[PET-OMAD-S (machine-learned potential)] CsCl-type RuSi: atomic volume = 12.3 Å³ per atom
[CHGNet 0.3.0 (machine-learned potential)] Nb2Pd in #129, at 2 GPa (remark: without LO-TO splitting): highest optical phonon frequency at Γ = 162 cm⁻¹
[SOGGA] Zn5Ag3Al4 in #8: DOS within ~0.4 eV of E_F = 0.264 states/eV per atom
[optB88-vdW] Pb3SiGe4 in R3m, on the lattice of Sn3SiGe4: DOS within ~0.2 eV of E_F = 0.243 states/eV per atom
[LDA] K2ZnCdSTe2 in #8: atomic volume = 29.5 Å³ per atom
[HSE06] MgCrF6 in R-3: lowest zone-centre optic mode frequency (negative when imaginary) = 77.05 cm⁻¹
[PET-MAD-S 1.6 (machine-learned potential)] MgPbBeSnTe4 in #10: lowest zone-centre optic mode frequency (negative when imaginary) = -141.4 cm⁻¹
[PET-OMAD-S (machine-learned potential)] Zn2Hg2SSe2Te in Pmm2: G_VRH = 19.51 GPa, VRH Young's modulus = 52.31 GPa, highest Gamma-point phonon wavenumber of the calculated cell = 253.0 cm⁻¹, Hg4SSe2Te–Zn4SSe2Te mixing energy (Pmm2 endmembers as reference) = 16.59 meV/atom, VRH Poisson's ratio = 0.340, polycrystalline P-wave velocity = 3.435 km/s
[r2SCAN] Mg3Hf3NiPd5 in #35, at 8 GPa: atomic volume = 16.0 Å³ per atom
[PBEsol] CaYZn2Ga4 in #38, on the lattice of CaYAu2Ga4: DOS within ~0.2 eV of E_F = 0.351 states/eV per atom
[r2SCAN] NaSbSe2 in #166, +1.5% biaxial strain in the (11-20) plane, other dimensions held: E(ε) − E(0) = 3.272 meV/atom, average in-plane stress (tensile positive) = 1.302 GPa
[PBEsol] Sc3AlC in #65: DOS within ~0.2 eV of E_F = 0.617 states/eV per atom
[r2SCAN] FeNi5 in #123: DOS within ~0.2 eV of E_F = 0.952 states/eV per atom, spin polarisation near the Fermi level = -72.53 %, largest local spin magnetic moment μ_spin = 2.980 μ_B
[PET-OMAD-S (machine-learned potential)] Mg2ScWO6 in #146: stiffness matrix element C44 = 88.34 GPa, VRH Poisson's ratio = 0.290, polycrystalline P-wave velocity = 6.905 km/s, transverse sound velocity v_t of the polycrystalline aggregate = 3.755 km/s, elastic Debye temperature θ_D = 563.4 K
[PET-OMAD-S (machine-learned potential)] Pb2Sn2S3Se in #160: lowest zone-centre optic mode frequency (negative when imaginary) = 37.41 cm⁻¹
[PBEsol] CsRbBi2F8 in #5: G_VRH = 20.15 GPa, VRH Young's modulus = 52.79 GPa, VRH Poisson's ratio = 0.310, polycrystalline P-wave velocity = 3.556 km/s, transverse sound velocity v_t of the polycrystalline aggregate = 1.867 km/s
[r²SCAN+D3(BJ)] CsRb2NaF4 in #44: ΔE_f = -2.85 eV per atom
[HISS] Mg6Ga3Si2Ge in #5, -2.4% biaxial strain in the (001) plane, other dimensions held: calculated bandgap energy = 0.00 eV
[HSE06+BSE] LiAgPb2Br6 in #146: ground-state direct-exciton binding energy = 0.641 eV, lowest bright exciton energy = 3.358 eV, n_BSE(589 nm) = 2.421
[SCAN+rVV10] ScZn2SbS3O3 in P1 (remark: doubtful): conduction-band effective mass = 1.04 m_0
[r2SCAN] LuCuSn in P63/mmc: atomic volume = 20.5 Å³ per atom
[optB88-vdW] ScZrSnN in P63mc: calculated bandgap energy = 0.00 eV
[PET-MAD-S 1.6 (machine-learned potential)] InGa4P4Sb in #160: lowest zone-centre optic mode frequency (negative when imaginary) = 37.51 cm⁻¹
[PET-OMat-S (machine-learned potential)] BaSrMg2SeS3 in #25: ΔE_f = -1.70 eV per atom